the first intermediate in the aqueous oxidation of the Si-As bond of Si(OH)3-AsH2 (a cluster model of arsenic-doped silicon) by peracetic acid (3 further explicit waters, etchant at 1 mol/L, multistep oxidation; at this point: with the bond whole after the oxidant has split) was studied in B3LYP-D4/C-PCM, where its distance between the central Si and the leaving As equals 2.431 Å.
Within B3LYP-D4/C-PCM, the first transition state in the aqueous cleavage of the Si-As bond of Si(OH)3-AsH2 (a cluster model of arsenic-doped silicon) by water (3 further explicit waters, in pure water, associative path; at this point: Si-O forms) is found to have a distance between the central Si and the leaving As of 2.374 Å, an absolute value of the imaginary frequency of 125 1/cm, a length of the forming Si–O bond of 2.325 Å and an angle θ between the incipient bond and the bond to the leaving group (LG) of 79 degrees.